GaAl6P4As3 [R3m] by DFT (LDA) -> theoretical smallest direct gap 1.574 eV
BaSr2As2 [P-3m1, #164] by DFT-PBEsol (remark: doubtful) -> hole mass (harmonic mean over directions) 0.589 m_e
Ni3Zn [Pm-3m, #221], in the Ni3Al lattice by DFT-PBEsol -> density of states within about 0.2 eV of the Fermi level 1.045 states/eV per atom, mean Fermi velocity 2.454 10⁵ m/s, spin polarisation near the Fermi level -40.05 %, largest spin moment on one atom 0.435 μB
ordered ZrTiGe0.5Si0.5 [P4mm, #99] by PET-OMat-S (machine-learned potential) -> formation energy -0.76 eV/atom